First-principles data

| compound | space group | system | theory | remark | result |
|---|---|---|---|---|---|
| WMoGeSi3 | Cm | - | HSE06 | - | density of states within about 0.2 eV of the Fermi level 0.053 states/eV per atom |
| Hf3BC3 | P4/mmm | - | r2SCAN | - | density of states within about 0.2 eV of the Fermi level 0.167 states/eV per atom |
| LaPdGe2Si | I4mm | - | TM | - | density of states within about 0.2 eV of the Fermi level 0.267 states/eV per atom |
| SrCaAu2Zn | Imm2 | +1% uniaxial strain along [001] | r2SCAN | - | density of states within about 0.2 eV of the Fermi level 0.423 states/eV per atom; energy relative to the unstrained cell 0.465 meV/atom; uniaxial stress, positive in tension 0.608 GPa |
| MoC | Cmcm | at 8 GPa | HSE12 | - | density of states within about 0.2 eV of the Fermi level 0.337 states/eV per atom; mean Fermi velocity 8.017 10⁵ m/s |
| Y6O | P-31m | on the lattice of Sc6O | r2SCAN | - | density of states within about 0.2 eV of the Fermi level 1.067 states/eV per atom |
| NbRuCuAl | F-43m | - | HSE06 | - | density of states within about 0.2 eV of the Fermi level 0.732 states/eV per atom; mean Fermi velocity 3.337 10⁵ m/s; shear modulus (Hill average) 50.45 GPa; Young's modulus (Hill average) 139.7 GPa; Poisson's ratio (Hill average) 0.385 |
| Nb5Ni | Cmmm | biaxially strained by -2% in the (001) plane | HSE06 | - | density of states within about 0.2 eV of the Fermi level 0.716 states/eV per atom; energy relative to the unstrained cell 12.12 meV/atom; mean in-plane stress, positive in tension -5.610 GPa |
| TiIr4Pt | F-43m | - | SCAN+rVV10 | - | density of states within about 0.2 eV of the Fermi level 1.119 states/eV per atom |
| RhPt2Zn | Cmmm | -4.5% biaxial strain in the (001) plane | LDA | doubtful | density of states within about 0.2 eV of the Fermi level 0.745 states/eV per atom |
| Zr2S3Te | P3m1 | biaxially strained by -1% in the (0001) plane | LAK | - | density of states within about 0.2 eV of the Fermi level 0.213 states/eV per atom |
| TiAgCu4 | F-43m | applied [001]–[110] shear of +4.5% | LDA | - | density of states within about 0.2 eV of the Fermi level 0.687 states/eV per atom |